Simulation summary

compound; space group; system; theory; average κL at 500 K (BTE, r2SCAN) [W m-1 K-1]; lattice contribution to the thermal conductivity along the least conducting axis at 500 K, calculated by solving the BTE with the r²SCAN functional [W m-1 K-1]; κL,max/κL,min at 500 K (r2SCAN, BTE); average frequency-normalised phonon linewidth at 500 K (Boltzmann transport, r2SCAN) [%]; wave-like tunneling fraction of the lattice thermal conductivity at 500 K from the Boltzmann transport equation with r2SCAN [%]
ZnGa2GeN4; Pmn21; temperature: 500; Boltzmann equation in r²SCAN; 47.44; 46.47; 1.05; 0.84; 0.75